Calculated properties

At the HSE06 level, ThPtSn (F-43m) shows a calculated smallest direct band-gap energy Eg,dir of 1.24 eV.
At the HSE06+D3 level, ZnAsO2Cl (P21) shows a calculated smallest direct band-gap energy Eg,dir of 4.66 eV, a calculated density of 4.06 g/cm^3 and an energy relative to competing phases of 66 meV per atom.
At the r²SCAN level, Al2MgH8 (Immm) shows a calculated smallest direct band-gap energy Eg,dir of 4.21 eV.
At the r2SCAN+U level, Co2KCsO5 (R-3m) shows a calculated smallest direct band-gap energy Eg,dir of 1.69 eV.
According to HSE06, TlLiO2 (I41/amd) has a calculated smallest direct band-gap energy Eg,dir of 2.52 eV.
According to HSE06, La2KI5 (I4/mcm) has a calculated smallest direct band-gap energy Eg,dir of 0.79 eV.
According to HSE06, YTl3I6 (R3) has a calculated smallest direct band-gap energy Eg,dir of 3.71 eV.
At the HSE06 level, BiAcOTe2 (R-3m) shows a calculated smallest direct band-gap energy Eg,dir of 1.47 eV.
According to HSE06, TaI5 (P-1) has a calculated smallest direct band-gap energy Eg,dir of 1.84 eV.
At the HSEsol level, ZnInAlTe4 (I-4) shows a calculated smallest direct band-gap energy Eg,dir of 2.17 eV and a calculated density of 5.44 g/cm^3.
At the HSE06 level, CsRbI2 (R-3m) shows a calculated smallest direct band-gap energy Eg,dir of 4.84 eV.
According to HSE06, Hf2N2Te (C2/c) has a calculated smallest direct band-gap energy Eg,dir of 2.13 eV.
At the HSE06 level, ZnGeF6 (P42nm) shows a calculated smallest direct band-gap energy Eg,dir of 7.34 eV, a calculated density of 4.21 g/cm^3 and an energy relative to competing phases of 24 meV per atom.
According to HSE06, Rb2Te (P63/mmc) has a calculated smallest direct band-gap energy Eg,dir of 2.18 eV.
According to HSE06, YbCaO2 (R-3m) has a calculated smallest direct band-gap energy Eg,dir of 1.16 eV.
According to HSE06, SrYbCuS3 (Cmcm) has a calculated smallest direct band-gap energy Eg,dir of 1.55 eV.
According to HSE06, IrPS (Pca21) has a calculated smallest direct band-gap energy Eg,dir of 3.35 eV.
According to HSE06, Fe2SrO4 (Cmc21) has a calculated smallest direct band-gap energy Eg,dir of 4.64 eV and a calculated density of 4.36 g/cm^3.
According to r2SCAN+U, LiCaFeF6 (P312) has a calculated smallest direct band-gap energy Eg,dir of 4.89 eV.
According to HSE06, Mn4Sb2Te (I-4m2) has a calculated smallest direct band-gap energy Eg,dir of 1.06 eV.
At the r2SCAN+U level, Cr4Na3O12 (R3) shows a calculated smallest direct band-gap energy Eg,dir of 1.83 eV.
At the HSE06 level, Ba2PtH6 (I4/mmm) shows a calculated smallest direct band-gap energy Eg,dir of 2.10 eV.
According to HSE06, HfGa2Te4 (P-3m1) has a calculated smallest direct band-gap energy Eg,dir of 1.30 eV.
At the r2SCAN+D4 level, LiH2PO4·H2O (P1) shows a calculated smallest direct band-gap energy Eg,dir of 6.31 eV.
According to HSE06, Sn2PbIF5 (Cm) has a calculated smallest direct band-gap energy Eg,dir of 3.66 eV.
At the HSE06 level, YBi3O4S2 (Cm) shows a calculated smallest direct band-gap energy Eg,dir of 2.78 eV.
According to HSE06, CrVO2F (Cc) has a calculated smallest direct band-gap energy Eg,dir of 0.61 eV.
At the HSE06 level, Y2LuO4F (C2/m) shows a calculated smallest direct band-gap energy Eg,dir of 5.24 eV, a calculated density of 6.05 g/cm^3 and an energy relative to competing phases of 81 meV per atom.
At the r2SCANh level, GeSO4 (Pnma) shows a calculated smallest direct band-gap energy Eg,dir of 6.07 eV, a calculated density of 3.36 g/cm^3 and an energy relative to competing phases of 109 meV per atom.
At the r2SCAN+rVV10 level, La2CsI5 (I4/mcm) shows a calculated smallest direct band-gap energy Eg,dir of 0.43 eV.
According to HSE06, ScSiSe3 (P-31m) has a calculated smallest direct band-gap energy Eg,dir of 1.93 eV.
According to r²SCAN, AlTlF4 (P2/c) has a calculated smallest direct band-gap energy Eg,dir of 5.07 eV.